crystal & space group & system & theory & remark & E_form [eV per atom] \\
\hline
Zn2MgWO6 & P21/c & - & r2SCAN & - & -2.17 \\
intermetallic ZrTl6 & Fm-3m, #225 & - & r2SCAN & - & 0.07 \\
intermetallic Mo6SnPb & Pm-3, #200 & - & r²SCAN+rVV10 & doubtful: it includes the strain energy of another functional's geometry & 0.22 \\
ordered Mg0.5Cd0.5H2F4 & F222, #22 & - & r2SCAN & - & -2.29 \\
ordered W0.75Mo0.25SeTe & Cm, #8 & - & optB88-vdW & doubtful: it includes the strain energy of another functional's geometry & -0.26 \\
ordered HgSn0.5Ge0.5As1.5P0.5 & P1, #1 & - & vdW-DF2 & doubtful: it includes the strain energy of another functional's geometry & 0.22 \\
LiAlSnPbO6 & R3, #146 & - & HSE06 & - & -1.87 \\
ordered Ni2Si0.5Ge0.5 & Pmn2_1, #31 & - & PET-OMat-S (machine-learned potential) & - & -0.42 \\
yttrium copper indium oxide (Y2CuInO5) & P3m1, #156 & - & revTPSS & doubtful: it includes the strain energy of another functional's geometry & -2.22 \\
lanthanum gold oxide (LaAuO2) & Pnnm, #58 & - & PBEsol & - & -2.12 \\
manganese copper silicide (MnCuSi) & Cm, #8 & - & r2SCAN & - & -0.13 \\
intermetallic Ta2Ru4NiIr & P4/mmm, #123 & - & TM & doubtful: it includes the strain energy of another functional's geometry & -0.32 \\
intermetallic Ca2Ag2Ni7Au & Pm, #6 & - & PBEsol & - & -0.10 \\
H4CoNBr3 & P63 & - & PBEsol & - & -0.57 \\
Ba2NiGe2O7 & P-421m & - & r2SCAN & - & -2.24 \\
intermetallic Co5RuAl6 & Cmmm, #65 & - & PBEsol & - & -0.63 \\
silver manganese iodide (AgMnI4) & C2, #5 & - & PBEsol & not the ground state & -0.41 \\
thallium gallium telluride & Ama2, #40 & - & r2SCAN & - & -0.35 \\
Pb2ZnSSe2 & Cmc21 & - & r²SCAN+rVV10 & doubtful: it includes the strain energy of another functional's geometry & -0.68 \\
BaSrMnZn2As2O2 & I4mm, #107 & - & WC & doubtful: it includes the strain energy of another functional's geometry & -1.45 \\
intermetallic Hf3Zr3RuBi2 & P-62m, #189 & - & HSE06 & doubtful: it includes the strain energy of another functional's geometry & -0.48 \\
ordered AgCNTe0.5Se0.5 & P3m1, #156 & - & LAK & doubtful: it includes the strain energy of another functional's geometry & 0.26 \\
intermetallic NbNi5 & F-43m, #216 & - & r2SCAN & - & -0.18 \\
intermetallic Sc2Co3In & P6_3/mmc, #194 & - & PET-OMat-S (machine-learned potential) & doubtful: it relaxed to a cell whose proportions differ from the given one's by over 8% & -0.25 \\
NbSn4S6Se4 & P3m1, #156 & - & optB86b-vdW & doubtful: it includes the strain energy of another functional's geometry & -0.55 \\
intermetallic HfScIr2 & P4_2/mmc, #131 & - & MS-B86bl & doubtful: it includes the strain energy of another functional's geometry & -0.95 \\
zirconium titanium tin sulfide (ZrTiSnS6) & R-3, #148 & R-3 order with 100% unlike pairs & PET-OMAD-S+D3(BJ) (machine-learned potential) & doubtful: it relaxed to a cell whose proportions differ from the given one's by over 8% & -1.18 \\
silver tin antimonide (AgSnSb) & F-43m, #216 & - & HSE06 & - & 0.09 \\
BiSb3As4S4 & Cm, #8 & - & r²SCAN+rVV10 & doubtful: it includes the strain energy of another functional's geometry & -0.15 \\
intermetallic Au4In3Sn3 & P3m1, #156 & - & LDA & doubtful: it includes the strain energy of another functional's geometry & -0.23 \\
intermetallic Ba2AgPd3Zn4 & C222, #21 & - & HSE06 & - & -0.49 \\
lead cadmium zinc selenide (PbCd2ZnSe4) & P1, #1 & P1 order with 54% unlike pairs & LDA & doubtful: it includes the strain energy of another functional's geometry & -0.46 \\